Calculated properties

ωB97X-D3(BJ) run on gaseous RuEt, name: ethylruthenium (remark: a species has a lower, rearranged form) finished: zero-point energy = 1.725 eV, lowest harmonic wavenumber = 174 cm-1, highest harmonic wavenumber = 3114 cm-1
ωB97X-D3(BJ) run on gaseous NbEtF4⁻, doublet, anion of: ethyltetrafluoroniobium finished: zero-point energy = 1.941 eV
ωB97X-D3(BJ) run on gaseous Ga(SiH3)3⁻, doublet, anion of: tris(silyl)gallium finished: zero-point energy = 1.985 eV
ωB97X-D3(BJ) run on gaseous GeMe3(OSiMe3)⁺, doublet, cation of: trimethyl(trimethylsiloxy)germane finished: zero-point energy = 6.111 eV
ωB97X-D3(BJ) run on gaseous MgH(iPr), name: hydrido(isopropyl)magnesium finished: zero-point energy = 2.650 eV
ωB97X-D3(BJ) run on gaseous W(CO)5(CNMe), name: pentacarbonyl(methyl isocyanide)tungsten finished: zero-point energy = 2.434 eV
ωB97X-D3(BJ) run on gaseous TaCl4(OH)⁺, doublet, cation of: tetrachloro(hydroxo)tantalum finished: zero-point energy = 0.509 eV, lowest harmonic wavenumber = 35 cm-1, highest harmonic wavenumber = 3872 cm-1
ωB97X-D3(BJ) run on gaseous pyrazine⁺, doublet, cation of: pyrazine finished: zero-point energy = 2.028 eV
ωB97X-D3(BJ) run on gaseous Ti(allyl)Cl3, name: (allyl)trichlorotitanium finished: zero-point energy = 2.048 eV
ωB97X-D3(BJ) run on gaseous Si(iPr)Cl2, name: dichloro(isopropyl)silicon finished: zero-point energy = 2.671 eV
ωB97X-D3(BJ) run on gaseous Hf(CH2SiMe3)Cl3⁻, doublet, anion of: trichloro(trimethylsilylmethyl)hafnium finished: zero-point energy = 3.803 eV
ωB97X-D3(BJ) run on gaseous CrBr2⁺, quartet, cation of: chromium dibromide finished: zero-point energy = 0.052 eV
ωB97X-D3(BJ) run on gaseous InH3(AsH3)⁺, doublet, in loosely held pieces, cation of: (arsine)trihydridoindium finished: zero-point energy = 1.156 eV, lowest harmonic wavenumber = 47 cm-1, highest harmonic wavenumber = 4282 cm-1
ωB97X-D3(BJ) run on gaseous C6H5F, name: fluorobenzene finished: zero-point energy = 2.534 eV
ωB97X-D3(BJ) run on gaseous V(O)H, name: hydridooxovanadium finished: zero-point energy = 0.194 eV
ωB97X-D3(BJ) run on gaseous Cu(NEtMe)⁺, doublet, cation of: (ethylmethylamido)copper finished: zero-point energy = 2.963 eV